| compound | system | theory | remark | energy to remove one atom from the cluster as an isolated adatom [eV] |
|---|---|---|---|---|
| a 6-atom W cluster on bare α-MoO3(010) | lowest form found, unreacted with the surface | r2SCAN+rVV10 | this method missed its lab check; an atom lies within the surface; may include a change of the surface itself; rests on an intact structure that is metastable against reacting with the surface | -1.39 |
| Sn_6 cluster on Si(111):H with each top-layer Si atom bonded to one H | minimum-energy configuration found, non-reacted with the surface | DFT (PBEsol) | the same calculation in r2SCAN+rVV10 missed its lab check; the intact adatom is only metastable; rests on an intact structure that is metastable against reacting with the surface; a cluster changed between flat and heaped in this method; the flat form isn't level | 2.72 |